With PBEsol, we obtain for HfRh₂Cu (P4/mmm) a bulk resistivity at room temperature of 22.4 μΩ cm.
Calculations on ordered In₀.₈Ga₀.₂N (R3m) with r2SCAN yield a mass density of 6.739 g/cc, a nearest-neighbor distance averaged over all atoms of 2.093 Å, a unit-cell parameter a of 3.464 Å, a length of lattice vector c of 42.61 Å and an average of the 4 shortest interatomic distances from the N site of 2.126 Å.
With RPA@r2SCAN, we obtain for RbKPdC₂ (P3m1) a heat of formation of -0.07 eV/atom.
Calculations on InGa₃As₃P (Pm) with r2SCAN (remark: without LO-TO splitting) yield an ω_max(Γ) of 359 cm-1.
Calculations on AlB2-type MnB₂ (P6/mmm) with r2SCAN yield a unit-cell parameter a of 3.005 Å, a length of lattice vector c of 3.020 Å, a mass density of 5.381 g/cc and a nearest-neighbor distance averaged over all atoms of 1.923 Å. As measured, MnB2 (P6/mmm) has a = 3.009, c = 3.037 Å (hexagonal) and a density of 5.3 g/cm³ (hexagonal, 298 K).
With optB86b-vdW, we obtain for Zr₂TiRh₉ (P3̄m1) a near-Fermi-level density of states (DOS, window half-width ≈ 0.4 eV) of 0.910 states/eV per atom.
With PBEsol, we obtain for VRuPtPd (Pmmm) (in the TaRuPtPd lattice) a lowest Γ-point phonon frequency excluding acoustic modes (imaginary reported as negative) of -107.8 cm-1.
With PET-OMat-S (machine-learned potential), we obtain for Pd₄AuGaP (P4/mmm) a bulk modulus B0 of 151 GPa.
Calculations on ordered Hf₀.₅Ti₁.₅Pd (P4mm) with PBEsol yield a bulk modulus B0 of 153 GPa.
Calculations on MgZn₂SSe₂ (I4̄m2) with PET-OMAD-S (machine-learned potential) yield a G_VRH of 22.40 GPa, a Young's modulus E in the Hill approximation of 59.74 GPa, an elastic stiffness constant C11 of 99.45 GPa, an elastic stiffness constant C12 of 28.96 GPa, an elastic stiffness constant C13 of 49.82 GPa and an elastic stiffness constant C33 of 82.36 GPa.
With rVV10, we obtain for Sr₂Mg₂PdPtSi₄ (C222) (under biaxial strain of +2.25% in the (100) plane) a near-Fermi-level density of states (DOS, window half-width ≈ 0.2 eV) of 0.339 states/eV per atom, a strain energy per atom of 9.102 meV per atom and an avg. in-plane stress (+ = tension) of 3.216 GPa.
Calculations on Ba₂HfS₂Te₂ (I4/mmm) with r2SCAN yield a heat of formation of -2.03 eV/atom.